DFT results

1. reaction Ru(dmpd)2* → Ru(CH3C(CH)CHC(CH2)CH3)(dmpd)* + H* on Ru(10-15), dmpd: 2,4-dimethylpentadienyl: RPBE//rev-vdW-DF2 (remark: this method puts whole depositions too far uphill) reaction energy (each species adsorbed separately) -1.54 eV
2. ZnBr(a) → Zn(a) + Br(a) dissociation step on the Mo(110) facet: rev-vdW-DF2 (remark: this method puts whole depositions too far uphill) reaction energy (each species adsorbed separately) -0.63 eV